DFT results

At the one-shot HSE06 on r2SCAN+rVV10 orbitals and geometries level, a freestanding HfO2 thin film with (111) surfaces and 3 cation layers derived from the cubic P-43m structure (pristine surface, fixed symmetry) (remark: not checked against measurements) shows an energy of the crystal that it was cut from relative to the bulk monoclinic (P21/c) phase of 184.8 meV per cation.

According to PBEsol on r2SCAN+rVV10 geometries, an antipolar o-ZrO2 (100) film (Pbca, freestanding, 5 cation layers thick) (indices based on a 10.1 × 5.3 × 5.1 Å unit cell, bare surfaces) (remark: not checked against measurements) has an energy of the crystal that it was cut from relative to the bulk monoclinic (P21/c) phase of 41.0 meV per cation.

According to r2SCAN on r2SCAN+rVV10 geometries, a t-Hf0.5Zr0.5O2 (112) slab in vacuum (P42/nmc, 8 cation layers) (planes indexed in a 3.6 × 3.6 × 5.2 Å lattice, alternating hafnium and zirconium planes, 2 F replacing oxygen at each of 3 site(s) per 37 Å² per face) (remark: not checked against measurements) has an energy of the crystal that it was cut from relative to the bulk monoclinic (P21/c) phase of 114.1 meV per cation.